First-principles data

Within DFT-HSE06, an O monovacancy with additional H and F near the interface of amorphous InGaZnO4 capped with amorphous SiO2 (model 2) (1.2 Å into the a-InGaZnO4 from interface 1) (remark: one site in one model; the defect moves or rebonds away from this site; a nearby site is lower; a lower structure may be missing; not checked against measurements) is found to have a ΔE of passivation exchanging atoms with molecular H2 and F2 (negative means exothermic), EF = midgap of amorphous InGaZnO4 of -3.83 eV and a passivation reaction energy (negative if exothermic) from HF (Fermi level at mid-gap of amorphous InGaZnO4) of -0.92 eV.

V_O with H and F added, near the amorphous Al2O3/amorphous InGaZnO4 interface (1.2 Å into the a-Al2O3 from interface 1) was studied in HISS (remark: one site in one model; includes a wider rearrangement of the stack; a lower structure may be missing; not checked against measurements), where its ΔE of passivation exchanging atoms with molecular H2 and F2 (negative means exothermic), EF = midgap of amorphous InGaZnO4 equals -4.22 eV and its passivation reaction energy (negative if exothermic) from HF (Fermi level at mid-gap of amorphous InGaZnO4) equals -1.17 eV.